{"compound": "C₁₂H₂₈Cs₂MgN₁₂O₂₂", "space_group": "P1̄, #2", "method": "r²SCAN+rVV10 shifted to the HSE06 gap", "refractive index at long wavelengths": 1.63, "electronic permittivity": 2.65, "refractive index at 589 nm": 1.65, "birefringence at long wavelengths": 0.267, "birefringence at 589 nm": 0.287, "Abbe number": 44}
{"compound": "Sc₃PtAg₂", "space_group": "Cmmm, #65", "method": "r2SCAN meta-GGA", "mean Bader basin volume (Sc) [Å³]": 11.3, "mean Bader basin volume (Pt) [Å³]": 28.9, "mean Bader basin volume (Ag) [Å³]": 25.8}
{"compound": "AgCuCdCl4", "space_group": "Imma", "method": "r2SCAN meta-GGA", "r2SCAN gap without the coupling [eV]": 0.72}
{"compound": "Sr₂Pd₄Ga₃Sb", "space_group": "P4̄m2, #115", "method": "r2SCAN meta-GGA", "states at the Fermi level per eV per atom of its element (Sr 4d)": 0.31, "states at the Fermi level per eV per atom of its element (Pd 4d)": 0.20, "states at the Fermi level per eV per atom of its element (Ga 4s)": 0.075, "states at the Fermi level per eV per atom of its element (Ga 4p)": 0.45, "states at the Fermi level per eV per atom of its element (Sb 5s)": 0.039, "states at the Fermi level per eV per atom of its element (Sb 5p)": 0.35}